With HISS, we obtain for interstitial H near the interface of pseudomorphic Si on Si0.75Ge0.25(001) (4.1 Å into Si from interface 1, 2 Si bonds at q = +1, 1 Si bonds at q = -1) (remark: one site in one model; the same calculation in HSE06 missed its lab check) a (+1/-1) charge transition level above the VBM of Si0.75Ge0.25 of 0.83 eV.
With r2SCAN meta-GGA, we obtain for a Ge vacancy near the interface of SiO2 on Si0.75Ge0.25(110) strained to Si (2.9 Å into the Si0.75Ge0.25 from interface 1, at a site bonded to 1 Ge + 3 Si) (remark: one site in one model; one charge is only metastable; the defect moves or rebonds away from this site; not converged with the cell's size; the same calculation in HSE06 missed its lab check) a (+2/0) charge transition level above the VBM of Si0.75Ge0.25 of -0.26 eV and a (-2/-3) charge transition level above the VBM of Si0.75Ge0.25 of 0.92 eV.
Calculations on interstitial H near the interface of HfO2/SiO2 on Si0.75Ge0.25(001) strained to Si (1.3 Å into the amorphous SiO2 from interface 1, the upper (001) face of Si0.75Ge0.25 against SiO2, bonded to 1 Si at charge +1, bonded to 1 Si at charge -1) with HSE06 hybrid DFT (remark: one site in one model; a metastable level; its rebonding leaves an atom further out short of a bond; not converged with the cell's size; this method missed its lab check) yield a (+1/0) charge transition level above the VBM of Si0.75Ge0.25 of 0.14 eV, a (+1/0) charge transition level below the CBM of Si0.75Ge0.25 of 0.77 eV, a (+1/0) charge transition level above the VBM of amorphous SiO2 of 4.27 eV, a conduction band minimum of amorphous SiO2 minus the (+1/0) charge transition level of 3.21 eV, a (+1/0) charge transition level above the VBM of amorphous HfO2 of 3.60 eV and a conduction band minimum of amorphous HfO2 minus the (+1/0) charge transition level of 1.96 eV.